Simulation summary

When the (0001) surface plane of CuTi₄Se₈ (P3̄m1) is calculated with DFT (PBEsol), the surface energy γ is 0.25 J m-2.